Q: What does HSE06 on r²SCAN geometries give for an O atom (bonded to 3 In and 1 Zn; 3.47 Å from the defect) at an O vacancy (charge +2; the missing O was bonded to 3 In and 1 Zn; nearest metals In at 2.2 Å, In at 2.4 Å, In at 2.4 Å, Zn at 2.9 Å and Ga at 3.5 Å) in amorphous indium gallium zinc oxide with an atomic ratio of In:Ga:Zn = 2:1:1 (remark: such values missed their lab check; a learned potential made the glass; includes a lasting rearrangement of the glass; the sign means little, as η is near 1)?
A: The NQCC C_Q for ¹⁷O is -2.22 MHz.

Q: What does r²SCAN+rVV10 give for EtCOOH adsorbed on Si(111), with one H on each top Si atom (molecular adsorption, coverage 0.87 nm⁻²) (remark: not checked against measurements)?
A: The adsorption energy (negative if bound) is -0.27 eV.